DFT results

Task: estimate the DFT (PBEsol) result for monoclinic CuCdGaS$_{3}$ (space group Cm, #8) (ε$_{biax}$ = +3% in the (001) plane).
Answer: energy relative to the unstrained cell 10.55 meV/atom and mean in-plane stress, positive in tension 2.744 GPa

Task: estimate the GFN1-xTB (tight binding) result for GeSi3 (space group R3m) (-0.8% biaxial strain in the (0001) plane).
Answer: energy relative to the unstrained cell 1.594 meV/atom and mean in-plane stress, positive in tension -1.427 GPa